Computed values

Ni5Sn in R32, neutral Sn-on-Ni antisite defect (SnNi) (next to 10 Ni and 2 Sn), 24-atom cell by HSE06 (remark: doubtful: the cells may be in different spin or electronic states, so their differences needn't come from the stated change) => density of states N(E) averaged over approximately EF ± 0.4 eV 0.285 states/eV per atom, spin polarisation of the electronic states near the Fermi level -15.65 %, net spin magnetisation per cell 10.31 Bohr magnetons, maximum local spin moment 0.927 Bohr magnetons
MnCo3Fe6Ni6 in I4mm by PBEsol => density of states N(E) averaged over approximately EF ± 0.4 eV 1.322 states/eV per atom, spin polarisation of the electronic states near the Fermi level -9.74 %, maximum local spin moment 2.341 Bohr magnetons
Ni2InSnBi2 in P42/mcm by PET-OMat-S (machine-learned potential) => Hill shear modulus 17.50 GPa, Young's modulus (Voigt–Reuss–Hill average) 48.55 GPa, elastic constant C11 124.9 GPa, elastic constant C12 43.09 GPa, elastic constant C13 45.31 GPa, elastic constant C33 130.1 GPa
LaCrP2O8 in P-3 by r2SCAN+rVV10 => maximum local spin moment 2.550 Bohr magnetons
Mg6AuGa, (100)-cut slab, about 7 Å thick ({110} on the underlying tetragonal axes) by r²SCAN => WF 3.9 eV
La2Ni3Pd4 in Fmmm by PBEsol => heat of formation -0.5 eV per atom
SrAl2Te4 in Cccm, neutral Al vacancy, 28-atom cell, from the pure elements by MACE-MPA-0 (machine-learned potential) => E_f 2.8 eV
Ba2Au2Sn in Immm, (010) face, 6.4 Å film by r²SCAN => VBM depth below vacuum 2.9 eV
Ti2Pd2In in P4/mbm, (100) face, 3.7 Å film by r²SCAN => ⟨dNN⟩ 2.622 Å, film thickness (nucleus to nucleus) 3.141 Å, closest atom–atom distance 2.514 Å
Ni2AuCu in I-4m2, neutral Au-on-Ni antisite defect (AuNi) (site 1 of 2), 32-atom cell by N12 => density of states N(E) averaged over approximately EF ± 0.4 eV 1.368 states/eV per atom, spin polarisation of the electronic states near the Fermi level -11.94 %, net spin magnetisation per cell 1.873 Bohr magnetons, maximum local spin moment 0.142 Bohr magnetons
CaCuSn in P-62m, (10-10) surface, 19.1 Å film by r2SCAN+D3(BJ) => surface formation energy 1.2 J m-2
Pb4SnSe2Te3 in Cm, (010) face, 6.7 Å film by r²SCAN => VBM depth below vacuum 4.6 eV